## ordered PbZr0.5Hf0.5O3 in P4/mmm, on the lattice of Pb2ZrTiO6
r2SCAN results
theoretical E_g^dir: 2.873 eV

## AsAuBrSb in R3m
PET-OMAD-S+D3(BJ) (machine-learned potential) results
volume per atom: 27 A^3/atom

## Mn3Se2 in P4mm, +6.75% shear strain between [100] and [001]
r2SCAN results
remark: doubtful
strain energy E_s: 2.501 meV/atom
tangential stress: 0.603 GPa

## LiMg2Tl in Fm-3m
rSCAN results
theoretical band gap: 0.0 eV